Calculated properties

- wurtzite CdS (P6₃mc, No. 186), platinum substitutional on cadmium (Pt_{Cd}): r2SCAN+rVV10 Bader charge of the Pt atom (defect charge 0) 0.33 e, Bader charge of the Pt atom (defect charge -1) 0.06 e
- BN (F4̄3m, No. 216), interstitial platinum atom (Ptᵢ): r2SCAN Bader charge of the Pt atom (defect charge +2) -0.34 e
- HfZrO4 (Cmmm), Pt on Hf's site: r2SCAN Bader charge of the Pt atom (defect charge +2) 2.01 e, Bader charge of the Pt atom (defect charge +1) 1.87 e, Bader charge of the Pt atom (defect charge 0) 1.69 e, Bader charge of the Pt atom (defect charge -1) 1.38 e, Bader charge of the Pt atom (defect charge -2) 0.96 e, Bader charge of the Pt atom (defect charge -4) 0.01 e
- wurtzite BeO (P6₃mc, No. 186), interstitial platinum atom (Ptᵢ): r2SCAN Bader charge of the Pt atom (defect charge -4) -3.06 e